{"formula": "EuMoO₄F", "sg": "P2₁/c", "case": "for T = 300 K", "xc": "DFT (r2SCAN)", "lattice thermal conductivity within one 100 nm grain (a) [W/(m K)]": 1.8, "lattice thermal conductivity within one 100 nm grain (b) [W/(m K)]": 1.4, "lattice thermal conductivity within one 100 nm grain (c) [W/(m K)]": 2.1}
{"formula": "La₈GaAl₇O₂₄", "sg": "Pm3̄m", "xc": "DFT (r2SCAN)", "remark": "has imaginary modes; without LO-TO splitting", "highest zone-center phonon frequency [cm-1]": 797}
{"formula": "TeSe₂", "sg": "C2", "case": "for T = 600 K", "xc": "r²SCAN+rVV10", "lattice thermal conductivity [W/(m K)]": 1.0, "isotopically pure lattice thermal conductivity [W/(m K)]": 1.0, "lattice thermal conductivity in 100 nm grains [W/(m K)]": 0.89, "lattice thermal diffusivity [mm²/s]": 0.72, "isochoric heat capacity [MJ/(m³ K)]": 1.43, "heat capacity weighted anharmonic linewidth percent of frequency": 5.1}
{"formula": "Na₄UMo₄O₁₆", "sg": "I4₁/a", "xc": "r²SCAN+U", "rms displacement along one axis at 0 K (Na) [Å]": 0.068, "rms displacement along one axis at 0 K (U) [Å]": 0.029, "rms displacement along one axis at 0 K (Mo) [Å]": 0.037, "rms displacement along one axis at 0 K (O) [Å]": 0.064}